We ran HSE06 on r2SCAN geometries on a Ga atom (bonded to 4 O; 3.51 Å from the defect) at an O vacancy (charge +2; the missing O was bonded to 2 In and 1 Zn; nearest metals In at 1.9 Å, In at 2.3 Å, Zn at 2.4 Å, Ga at 3.4 Å and Ga at 3.5 Å) in am-InGaZnO₄ (remark: such values missed their lab check; a learned potential made the glass; includes a lasting rearrangement of the glass; the sign means little, as η is near 1) and found that its quadrupole coupling C_Q of ⁷¹Ga is -13.7 MHz.